First-principles data

According to TM, an In-for-Zn substitution (In$_{Zn}$) (next to 4 Al, 4 Ta and 4 Zn) in Ta$_2$Zn$_3$Al$_3$ (Pmmm) (1/12 substitution) has a density of states within about 0.4 eV of the Fermi level of 0.365 states/eV per atom.